[HSE06 (partly with r2SCAN force constants) + T-matrix and Boltzmann transport] ZnInGaO4 (#160), Gd on the Zn site (Gd_{Zn}), ordered cell, q = +1, no phonon-electron scattering, isotropic average (remark: the same calculation in r2SCAN missed its lab check on dopants that give free carriers; the defect's scattering is probably a little low; the real, disordered material conducts heat much less well): threshold defect concentration (lowering the lattice thermal conductivity at 300 K by 10%) = 1.5e+19 cm⁻³, threshold defect concentration (lowering the lattice thermal conductivity at 300 K by 50%) = 3.7e+20 cm⁻³
[RPBE//r2SCAN+rVV10] Si0.5Ge0.5(100) (2×1) reconstruction with one Cl on each atom of the dimers, etch step (*Ge)2SiCl2 + Cl(g) → (*Ge)SiCl3 + *Ge• (Cl• breaking the Si-Ge back bond, from the Si side; once the site has reacted with 1 Cl2), four-coordinate silicon site, initial bond distances 2.03 and 2.09 Å to chlorine, 2.37 and 2.43 Å to germanium, 1.22 nm² cell (remark: r2SCAN+rVV10 missed its lab check on barriers; a higher saddle may lie on the way; includes the strain of a crowded layer; one random arrangement of the alloy; semilocal DFT tends to lower or remove radicals' barriers; the path was followed in a higher electronic state; the saddle covers only a later part of the step; the saddle may be that of another motion): activation barrier (from the adsorbed state) = 0.16 eV
[RPBE] Ti2AlN (#194), MAX phase, tensile loading along [0001] under uniaxial-stress conditions: true tensile stress (at 1% tensile strain) = 2.33 GPa, true tensile stress (at 2.5% tensile strain) = 5.74 GPa, true tensile stress (at 5% tensile strain) = 11.1 GPa, true tensile stress (at 7.5% tensile strain) = 15.9 GPa, true tensile stress (at 10% tensile strain) = 19.7 GPa, true tensile stress (at 12.5% tensile strain) = 22.9 GPa
[DFT (r2SCAN)] amorphous indium gallium zinc oxide with an atomic ratio of In:Ga:Zn = 3:1:1, O atom (bonded to 3 In and 1 Ga; 4.00 Å from the defect) at interstitial H (charge -1; as a hydroxyl; nearest metals Ga at 2.5 Å, In at 2.6 Å, In at 2.7 Å, Zn at 2.8 Å and In at 2.8 Å) (remark: not checked against measurements; a learned potential made the glass; it may ionize in a larger cell; metals trap two of the electrons, and in HSE06 such forms are almost never as stable as charge +1; without the cell's charged background, about 0.2 eV higher per unit of positive charge; with the core hole its sign may differ): initial-state O 1s binding-energy shift (relative to its element's mean in the defect-free film) = -0.05 eV, initial-state O 1s binding-energy shift (relative to the same atom without the defect) = -0.05 eV